Simulation summary

At the r2SCAN meta-GGA level, ordered MoAs₀.₅P₀.₅ (100) [Pmn2₁] (5.0-Å-thick slab) (remark: doubtful: it includes the strain energy of another functional's geometry) shows a surface energy per unit area of 1.74 J/m^2.
At the DFT (PBE) level, the Mn-Au-Al compound MnAu₂Al [Fm3̄m] shows an average volume per atom of 16.3 Å3/atom.
At the PBEsol+D3(BJ) level, MgHg₂STe₂ (112̄0) [P3m1] (8.9-Å-thick slab) (remark: doubtful: it includes the strain energy of another functional's geometry) shows a surface energy per unit area of 0.46 J/m^2.
According to DFT (PBEsol), Cu3SbSe4 [I-42m] has an electronic DOS in a window of about ±0.2 eV centered on the Fermi energy of 0.332 states/eV per atom.
At the HSE06@PBE level, a 2D form of AlBr₃ (aluminum bromide) [C2/m] (N = 3 layers) shows a theoretical direct band gap of 4.990 eV.
According to DFT (PBEsol), a thin film exposing the (110) face of W (~13 Å thick, outermost W replaced by Ru) has a theoretical energy gap of 0.00 eV.
At the AM05 level, the (110) surface of CoGe [Pm-3m] (12.2 Å film) (remark: doubtful: it includes the strain energy of another functional's geometry) shows a surface energy per unit area of 0.86 J/m^2.
According to DFT (PBEsol), rock-salt HfN has an electronic DOS in a window of about ±0.2 eV centered on the Fermi energy of 0.312 states/eV per atom and a mean carrier speed at the Fermi energy of 10.68 10⁵ m/s.
At the DFT (PBEsol) level, AgGaSeTe [Cc] shows an a of 8.616 Å, a lattice parameter b of 8.615 Å, a unit-cell parameter c of 7.163 Å, a mass density of 5.905 g/cm³, an average nearest-neighbor distance of 2.533 Å and a ∠(a, c) of the conventional cell of 125.6 degrees.
According to RPBE, the (0001) surface of Li3Ag [P63/mmc] (4.6 Å film) has a work function of 3.29 eV.
At the DFT (PBEsol) level, the (001) surface of rock-salt LaP [Fm-3m] (12.0 Å film) shows an average nearest-neighbor distance of 2.921 Å, a film thickness measured between the outermost atomic centers of 8.861 Å and a minimum nearest-neighbour distance of 2.902 Å.
According to PBE+D3(BJ), ordered Zr₀.₅Ti₀.₅NCl [P2/m] has a reciprocal of the direction-averaged inverse hole effective mass of 0.852 mₑ.
According to DFT (PBE), phosphorus replacing carbon (site 5 of 5) in SiC [P3m1] (1/20 substitution) has a ΔE_sub of 2.80 eV.
According to DFT-LDA, monoclinic ZrO₂ (001) [P2₁/c] (10.6-Å-thick slab) (remark: doubtful: it includes the strain energy of another functional's geometry) has a surface energy per unit area of 1.82 J/m^2. In the lab, ZrO2 (monoclinic, P21/c) shows a mean surface energy of 2.9 J/m² (surface enthalpy, hydrated surface, averaged over facets, calorimetry on nanoparticles).
According to RPBE, B1 CdSe (110) (12.0-Å-thick slab) has a work function of 4.83 eV.
According to HSE06 hybrid DFT, tin replacing aluminum in GaAlB₃N₅ [R3m] (1/4 substitution) has a theoretical largest energy gap near the Fermi level of 2.442 eV, a theoretical ε(lowest unoccupied) − ε(highest occupied) of 0.000 eV and a largest on-site spin moment of 0.142 μB.